{"formula": "ScCo3Al4", "sg": "Im-3m", "xc": "MS-B86bl", "remark": "doubtful: the cell and its end members may not have kept one structure", "energy relative to the composition-weighted average of ScAl and CoAl in their Pm-3m forms [meV/atom]": 397.8}